Computed values

Within r2SCAN, interstitial H next to interstitial N in wurtzite GaN (P63mc) (charge 0, C1 symmetry, local vibrational mode: the highest of 8, mainly a stretch of N-H) is found to have a 1D anharmonic fundamental frequency along this mode of 3089 cm⁻¹, an anharmonic wavenumber of the first overtone of 5992 cm⁻¹, an anharmonically corrected fundamental band position after H-to-D exchange of 2290 cm⁻¹, a ν(H)/ν(D) (anharmonic) of 1.349 and a percentage change in wavenumber from harmonic to anharmonic of -5.5 %.
Within r2SCAN+rVV10, Sn_Si in free-standing monolayer WSi2N4 (remark: an unsure charge correction; such values missed their lab check) is found to have an E(1-/2-) - E_VBM of 1.51 eV, an E_CBM - E(1-/2-) of 0.73 eV and a vacuum-aligned ε(-1/-2) of -3.71 eV.
Within PBEsol, tetragonal (P42/nmc) Hf0.5Zr0.5O2 with Be on 3.12% of the cation sites and compensating vacancies on 1.56% of the O sites (clamped to the polar phase's (001) plane at 0% biaxial strain, in its own lowest orientation, one quasi-random Zr16Hf15BeO63 cell) (remark: not checked against measurements; the tetragonal cell is distorted, and is tetragonal only on average) is found to have a computed energy band gap (counting any defect levels) of 4.02 eV.
Within RPBE//r2SCAN+rVV10, the reaction O(surface) + F2(g) → 2 F(surface) + 1/2 O2(g) on rearranged form of fluorinated monoclinic HfO2(-111), with F, after replacing 2.3 O per nm² by 2 F each (1.31 nm² cell) (remark: not checked against measurements; a rebuilt layer, which a real surface needn't reach) is found to have a mean ΔE_rxn from zero up to this coverage of -4.16 eV.
As on a lattice site paired with an O interstitial in diamond cubic elemental silicon (charge +1, atom: O with 2 Si at 1.60 to 1.63 Å, part of the defect) was studied in HSE06 ΔSCF on r2SCAN geometries (remark: such values missed their lab check; one k-point can split like atoms by about 0.3 eV), where its O 1s BE shift referenced to the O_i defect with charge 0 equals 0.51 eV.
Within a collision-limit estimate on ωB97M-V//PBE0-D3(BJ), the gas-phase reaction TaMe4 → TaMe3 + Me (remark: not checked against measurements; spin-contaminated; a ground state's spin is unsure) is found to have an upper bound on log10(k∞/s⁻¹) at 200 °C of -15.1, an upper bound on log10(k∞/s⁻¹) at 300 °C of -9.3 and an upper bound on log10(k∞/s⁻¹) at 400 °C of -5.2.
Within PBE0-D3(BJ)/SMD//B3LYP-D4, the aqueous cleavage of the Si-O bond of SiF3-OSi(OH)3 (a cluster model of SiO2) by F⁻ with NH4⁺ (3 further explicit waters, etchant at 1 mol/L, its parts already together, associative path) (remark: this method missed its lab check) is found to have a ΔG(INT4) vs. separated reactants (adduct, 25 °C) of -0.3 kJ mol⁻¹, a relative Gibbs energy of transition state 5 (Si–O scission, 25 °C, separated reactants = 0) of -0.5 kJ mol⁻¹ and a ΔGPC relative to isolated reactants (T = 25 °C) of -27.7 kJ mol⁻¹.
gaseous TiF4(NMe3)⁻ (doublet, anion of: tetrafluoro(trimethylamine)titanium) was studied in ωB97X-D3(BJ), where its highest Hirshfeld-partitioned spin population at a single F center equals 0.03 and its Hirshfeld spin population on the trimethylamine ligand equals 0.02.